Computed values

r²SCAN predicts that Zn$_3$Al$_2$SeS$_5$ (space group R3, no. 146) has a largest longitudinal e of 0.15 C/m², a largest longitudinal d of 2.2 pC/N, a largest shear d of 4.9 pC/N, a size of hydrostatic d of 0.6 pC/N, a largest longitudinal g of 30.5 mV m/N and a largest thickness coupling k2 of 0.3 %. r²SCAN+rVV10 and r²SCAN gives HgCdTe$_2$ (mercury cadmium telluride) (space group Pmn2$_1$, no. 31) a largest longitudinal e of 0.09 C/m², a largest longitudinal d of 3.0 pC/N, a largest shear d of 6.5 pC/N, a size of hydrostatic d of 1.3 pC/N, a largest longitudinal g of 22.0 mV m/N and a largest thickness coupling k2 of 0.1 %. r²SCAN gives ZnGeP$_2$ (space group P$\bar{4}$m2, no. 115) a largest longitudinal e of 0.11 C/m², a largest longitudinal d of 0.8 pC/N, a largest shear d of 2.1 pC/N, a size of hydrostatic d of 0.0 pC/N, a largest longitudinal g of 7.2 mV m/N and a largest thickness coupling k2 of 0.1 %. r²SCAN+U and HSE06 predicts that CaVSi$_4$O$_{11}$ (space group Pna2$_1$, no. 33) has a largest longitudinal e of 0.25 C/m², a largest longitudinal d of 2.3 pC/N, a largest shear d of 2.8 pC/N, a size of hydrostatic d of 0.9 pC/N, a largest longitudinal g of 53.4 mV m/N and a largest thickness coupling k2 of 1.1 %. r²SCAN gives Mg2ScPN4 (space group Pmn21) a largest longitudinal e of 2.02 C/m², a largest longitudinal d of 16.9 pC/N, a largest shear d of 20.3 pC/N, a size of hydrostatic d of 3.7 pC/N, a largest longitudinal g of 108 mV m/N and a largest thickness coupling k2 of 14.9 %. r²SCAN gives SrPbSiO$_4$ (space group P2$_1$2$_1$2$_1$, no. 19) a largest longitudinal e of 0.22 C/m², a largest longitudinal d of 2.6 pC/N, a largest shear d of 7.9 pC/N, a size of hydrostatic d of 0.0 pC/N, a largest longitudinal g of 17.2 mV m/N and a largest thickness coupling k2 of 0.2 %. r²SCAN+rVV10 and r²SCAN predicts that LaGaSe2 (space group Cm) has a largest longitudinal e of 0.40 C/m², a largest longitudinal d of 4.1 pC/N, a largest shear d of 8.4 pC/N, a size of hydrostatic d of 0.8 pC/N, a largest longitudinal g of 26.4 mV m/N and a largest thickness coupling k2 of 0.7 %. r²SCAN gives Zn$_2$(SeO$_4$)(TeO$_3$) (space group P2$_1$, no. 4) a largest longitudinal e of 0.80 C/m², a largest longitudinal d of 15.0 pC/N, a largest shear d of 18.6 pC/N, a size of hydrostatic d of 5.9 pC/N, a largest longitudinal g of 134 mV m/N and a largest thickness coupling k2 of 8.7 %. r²SCAN gives Lu2Ti2O7 (space group P21) a largest longitudinal e of 1.26 C/m², a largest longitudinal d of 4.4 pC/N, a largest shear d of 4.6 pC/N, a size of hydrostatic d of 3.3 pC/N, a largest longitudinal g of 16.3 mV m/N and a largest thickness coupling k2 of 1.8 %. r²SCAN+U and HSE06 gives MgW2O6 (space group Pmn21) a largest longitudinal e of 2.77 C/m², a largest longitudinal d of 12.6 pC/N, a largest shear d of 28.8 pC/N, a size of hydrostatic d of 8.6 pC/N, a largest longitudinal g of 39.6 mV m/N and a largest thickness coupling k2 of 8.6 %. r²SCAN+rVV10 and r²SCAN predicts that Sr$_2$MgAsP (space group Cmc2$_1$, no. 36) has a largest longitudinal e of 0.36 C/m², a largest longitudinal d of 7.4 pC/N, a largest shear d of 15.0 pC/N, a size of hydrostatic d of 0.7 pC/N, a largest longitudinal g of 59.3 mV m/N and a largest thickness coupling k2 of 1.3 %. r²SCAN predicts that Cd4ZnO5 (space group I4) has a largest longitudinal e of 2.40 C/m², a largest longitudinal d of 23.6 pC/N, a largest shear d of 24.3 pC/N, a size of hydrostatic d of 8.5 pC/N, a largest longitudinal g of 83.1 mV m/N and a largest thickness coupling k2 of 12.6 %. r²SCAN+rVV10 and r²SCAN predicts that ZnAl$_2$Te$_2$Se$_2$ (space group P1, no. 1) has a largest longitudinal e of 0.14 C/m², a largest longitudinal d of 1.7 pC/N, a largest shear d of 3.0 pC/N, a size of hydrostatic d of 0.7 pC/N, a largest longitudinal g of 21.6 mV m/N and a largest thickness coupling k2 of 0.3 %. r²SCAN+rVV10 and r²SCAN predicts that YInTeS (space group R3m, no. 160) has a largest longitudinal e of 0.81 C/m², a largest longitudinal d of 14.8 pC/N, a largest shear d of 27.9 pC/N, a size of hydrostatic d of 19.5 pC/N, a largest longitudinal g of 72.5 mV m/N and a largest thickness coupling k2 of 6.0 %. r²SCAN gives LiSi$_2$N$_3$ (space group Cmc2$_1$, no. 36) a largest longitudinal e of 0.83 C/m², a largest longitudinal d of 2.5 pC/N, a largest shear d of 3.7 pC/N, a size of hydrostatic d of 0.1 pC/N, a largest longitudinal g of 28.7 mV m/N and a largest thickness coupling k2 of 2.0 %. r²SCAN+rVV10 and r²SCAN predicts that CdBeTe2 (space group Pmc21) has a largest longitudinal e of 0.06 C/m², a largest longitudinal d of 1.2 pC/N, a largest shear d of 2.5 pC/N, a size of hydrostatic d of 0.8 pC/N, a largest longitudinal g of 13.8 mV m/N and a largest thickness coupling k2 of 0.1 %.